Calculated properties

| crystal | space group | case | theory | remark | result |
|---|---|---|---|---|---|
| monoclinic gallia | - | - | PBEsol | - | distance from gallium to the closest atom in its first coordination shell 1.839 Å; d_max from Ga to its first coordination shell 2.080 Å |
| indium gallium aluminum phosphide InGaAlP₃ | Cm, monoclinic | - | PBE | - | distance from gallium to the closest atom in its first coordination shell 2.384 Å; d_max from Ga to its first coordination shell 2.408 Å |
| Ga₆SeS₅ | Cm, monoclinic | - | PBE+D3(BJ) | - | distance from gallium to the closest atom in its first coordination shell 2.349 Å; d_max from Ga to its first coordination shell 2.466 Å |
| Al₅Ga₃N₃As₅ | Cm, monoclinic | - | PBEsol | - | distance from gallium to the closest atom in its first coordination shell 1.939 Å; d_max from Ga to its first coordination shell 2.606 Å |
| GaCuSSe | Cc, monoclinic | at 2 GPa | PBEsol | doubtful | distance from gallium to the closest atom in its first coordination shell 2.290 Å |
| copper indium gallium oxide Cu₄In₃GaO₈ | P2/m, monoclinic | - | PBEsol | - | distance from gallium to the closest atom in its first coordination shell 1.995 Å; d_max from Ga to its first coordination shell 2.069 Å |
| indium gallium phosphide InGaP₂ | Cm, monoclinic | - | PBEsol | - | distance from gallium to the closest atom in its first coordination shell 2.335 Å; d_max from Ga to its first coordination shell 2.389 Å |
| InGa3N4 | Cm | - | PBEsol | - | distance from gallium to the closest atom in its first coordination shell 1.920 Å; d_max from Ga to its first coordination shell 2.016 Å |
| beta-GaInO₃ | - | - | PBEsol | - | distance from gallium to the closest atom in its first coordination shell 1.830 Å; d_max from Ga to its first coordination shell 1.874 Å |
| zinc gallium aluminum oxide Zn₂GaAl₃O₈ | Cm, monoclinic | - | LDA | - | distance from gallium to the closest atom in its first coordination shell 1.799 Å; d_max from Ga to its first coordination shell 2.018 Å |
| Ni-Ga compound Ni₃Ga₄ | C2/m, monoclinic | - | PBEsol | - | distance from gallium to the closest atom in its first coordination shell 2.388 Å; d_max from Ga to its first coordination shell 2.528 Å |
| Ga₃InN₂As₂ | Pm, monoclinic | - | PBEsol | - | distance from gallium to the closest atom in its first coordination shell 1.973 Å; d_max from Ga to its first coordination shell 2.054 Å |
| cadmium aluminum gallium sulfide CdAlGaS₄ | I-4, tetragonal | -3% biaxial strain in the (110) plane | PBEsol | doubtful | distance from gallium to the closest atom in its first coordination shell 2.285 Å; d_max from Ga to its first coordination shell 2.301 Å |